Calculated properties

Compound; Case; Method; Remark; Result
thermal ALD of Ti5Si3 on Si/Ti-terminated Ti5Si3(0001) from TiI4, then SiH3Cl; doses: 10 Pa for 2 s then 100 Pa for 10 s, with 5 s purges; a mean-field microkinetic model on optB88-vdW//rev-vdW-DF2 (worse than guessing on published processes); "this model missed its lab check; some by-products' volatility is assumed; no growth of Ti5Si3; that may be false, as this functional puts deposition too far uphill"; "net per-cycle Si growth at 100 °C 0.0056 atoms/nm²; net per-cycle Ti growth at 100 °C 0.00 atoms/nm²; net per-cycle Si growth at 200 °C -0.014 atoms/nm²; net per-cycle Ti growth at 200 °C -0.023 atoms/nm²"
thermal ALD of TiSi2 on Si-terminated C49-TiSi2(021) (axes a < c < b) from Ti(N(CH3)2)2Cl2, then SiCl4, then H2; doses: 10 Pa for 2 s then 100 Pa for 10 s then 100 Pa for 10 s, with 5 s purges; a mean-field microkinetic model on rev-vdW-DF2 (worse than guessing on published processes); "this model missed its lab check; growth from the precursor alone may be false; the model has no sink for the precursor's carbon, so any that stays limits growth; no growth of TiSi2, with solid TiN favoured; that may be false, as this functional puts deposition too far uphill; the precursor alone deposits more if its residues can form a compound"; "net per-cycle Si growth at 300 °C 0.081 atoms/nm²; net per-cycle Ti growth at 300 °C 0.084 atoms/nm²"